DFT results

Cs3ScF6 (Fm-3m) was studied in HSE06+BSE, where its exciton binding energy (lowest direct state) equals 2.779 eV, its lowest optically allowed excitonic transition energy equals 5.851 eV and its refractive index at λ = 589 nm from the Bethe–Salpeter equation equals 1.603.
MgCd2Zn4Te7 (R3m) (at 2 GPa) was studied in HSE, where its computed lowest direct bandgap equals 1.919 eV.
Within HSE06+D3, C4H10Cl2N10Zn (C2/c) (+3.6% biaxial strain in the (001) plane) is found to have a computed bandgap of 5.7 eV.
Within PET-OMat-S (machine-learned potential), Mn4IrRhSi2 (P-4m2) is found to have a volume per atom of 12 Å3/atom.
Within LDA, Ga6P2AsSb3 (P3m1) (+2% biaxial strain in the (0001) plane, other dimensions held) is found to have a ΔE vs. the undeformed cell of 9.164 meV/atom and a mean biaxial stress (tension positive) of 3.013 GPa.
Within PET-OMat-S (machine-learned potential), PdCo2Pt5Ni2 (P2/m) is found to have a volume per atom of 14 Å3/atom.
Within r2SCAN+rVV10, Mo2VReS8 (Imm2) (-2.4% biaxial strain in the (010) plane) is found to have a mh* (harmonic average over directions) of 1.002 m₀.
FeB2 (P6/mmm) (on the lattice of TaB2) was studied in BLYP, where its net magnetization equals 1.0 μB/atom.
Within r²SCAN, ordered MgW0.5Mo0.5 (P4mm) is found to have a volume per atom of 18 Å3/atom.
Within vdW-DF-cx, CaPbTe2 (P4/mmm) (on the lattice of CaSnTe2) (remark: doubtful: the differences between the cells may be largely numerical noise or rounding) is found to have a Hill shear modulus of 22.58 GPa, a VRH-averaged elastic modulus E of 58.10 GPa, a C11 of 81.06 GPa, a C12 of 50.62 GPa, a C13 of 6.42 GPa and a C33 of 119.3 GPa.
AsNiO3 (Pnma) was studied in PET-OMat-S (machine-learned potential) (remark: not the ground state), where its minimum optical phonon frequency ω_min at the Γ point (imaginary modes negative) equals 47.71 cm⁻¹.
Within HISS, C4H5NO4S (P-1) (+1% biaxial strain in the (100) plane) is found to have a computed bandgap of 5.4 eV.
Within r²SCAN, YAu5Al2 (I4/mmm) is found to have a D_calc of 13.01 g/cc, an average nearest-neighbor distance of 2.783 Å, a lattice parameter a of 4.469 Å, a lattice parameter c of 14.42 Å and an average distance from the Au site to the atoms in its nearest-neighbour shell of 2.999 Å.
Within LDA, WPd2NiGe2 (P-4m2) (remark: doubtful: it includes the strain energy of another functional's geometry) is found to have a formation energy per atom of -0.1 eV atom⁻¹.
Ti3Sn (Pm-3m) (+0.8% biaxial strain in the (001) plane) was studied in HSE, where its computed bandgap equals 0.0 eV.
Within GGA-PBEsol, AgBiS2 (P4mm) (remark: without LO-TO splitting) is found to have a highest optical phonon frequency at Γ of 281 cm⁻¹.